Calculated properties

r2SCAN+rVV10 predicts that a wurtzite-type Zn0.67Mg0.33O(0001) capacitor with Ta-terminated TaN(111) electrodes at zero bias (8 cation planes thick, ordered alloy with zigzag chains of the rarer cation, rock-salt TaN strained to fit the film, single domain, at the interface that the polarization points toward) (remark: not checked against measurements; an interface reacted) has an areal density of Mg(film)–Ta(electrode) contacts of 11.0 per nm², a closest Mg(film)···Ta(electrode) contact of 3.48 angstrom and a ⟨d⟩ of Mg(film)–Ta(electrode) contacts of 3.53 angstrom.